Simulation summary

* W-Al compound WAl₅ in P6₃22, hexagonal, neutral V_W, 36-site supercell: GGA-PBE mean outward shift of the defect site's first shell of neighbours -0.001 Å, largest shift of a host atom 0.052 Å
* Ba-Sn compound Ba₂Sn in Pnma, orthorhombic, (010) slab, d_slab = 5.5 Å: HSE (remark: doubtful: the gap is so narrow that the bands may be crossed or inverted) computed smallest direct gap 0.134 eV
* lanthanum lutetium oxide (LaLuO₃) in P3m1, trigonal, (11-20) slab, d_slab = 5.6 Å: GGA-PBEsol electron affinity 1.38 eV
* Fe₂GeSi in Pmn2₁, orthorhombic: GGA-PBEsol net magnetic moment 0.65 μB per atom [observed: FeSi0.5Ge0.5 (alloy, cubic FeSi type, P213): saturation moment per atom 0.1 μB (polycrystal, 5 K, spontaneous moment, SQUID magnetometry)]
* wurtzite indium monoarsenide, (10-10) slab, d_slab = 14.9 Å: GGA-PBEsol surface energy 0.48 J/m² [observed: InAs (F-43m): surface energy 0.43 J/m² (single crystal, (110) face, indentation)]
* Sn₂SSe in Pmn2₁, orthorhombic: GGA-PBE computed band gap 0.68 eV
* MoW₂N₃ (molybdenum tungsten nitride) in R32, rhombohedral: r²SCAN density of states within about 0.4 eV of the Fermi level 0.534 states/eV per atom
* B3 zinc monoxide, N_O, 1 out of 16: GGA-PBE lattice constant a 4.626 Å, mean distance from the doped site to its 4 nearest neighbours 1.948 Å, change in volume per atom -0.166 %
* dicesium oxide (Cs₂O) in R-3m, rhombohedral, (11-20) slab, d_slab = 8.5 Å: GGA-PBE electron affinity 1.43 eV [observed: Cs2O (R-3m): electron affinity 0.6 eV (n-type)]
* BaSrTi2O6 in R3m: GGA-PBEsol volume 12.3 Å³ per atom
* ZrNbCN in P4/mmm: GGA-PBE formation energy -1.04 eV per atom
* InYAl₂N₄ (indium yttrium aluminum nitride) in P3m1, trigonal, neutral V_In, 32-site supercell: GGA-PBE net spin moment of the cell 3 μB, largest spin moment on one atom 0.501 μB